compound & symmetry & functional & result \\
\hline
MgScAlO4 & Imma & r2SCAN meta-GGA & average atomic basin volume of magnesium from Bader analysis 4.5 Å³; average atomic basin volume of scandium from Bader analysis 7.9 Å³; average atomic basin volume of aluminum from Bader analysis 3.8 Å³; average atomic basin volume of oxygen from Bader analysis 14.3 Å³ \\
Hf$_2$ZrFe$_9$ & R$\bar{3}$m, rhombohedral & r2SCAN meta-GGA & average atomic basin volume of hafnium from Bader analysis 14.3 Å³; average atomic basin volume of zirconium from Bader analysis 14.5 Å³; average atomic basin volume of iron from Bader analysis 13.9 Å³ \\
RhGeF6 & P-1 & r2SCAN meta-GGA & average atomic basin volume of rhodium from Bader analysis 15.1 Å³; average atomic basin volume of germanium from Bader analysis 5.5 Å³; average atomic basin volume of fluorine from Bader analysis 12.9 Å³ \\
FrPu$_2$Cl$_6$ & C2/m, monoclinic & r²SCAN+U & average atomic basin volume of francium from Bader analysis 45.8 Å³; average atomic basin volume of plutonium from Bader analysis 22.5 Å³; average atomic basin volume of chlorine from Bader analysis 36.4 Å³ \\